{"formula": "ZrTa5C6", "sg": "P2/m", "case": "neutral vacant C site (site 3 of 4), 24-atom cell, chemical potentials of the pure elements", "xc": "GGA-PBEsol", "formation energy [eV]": 0.7}